Calculated properties

According to DFT (r2SCAN), SiGe3 (space group P3m1) (-1.5% (0001) biaxial strain) has a calculated smallest direct gap of 0.569 eV.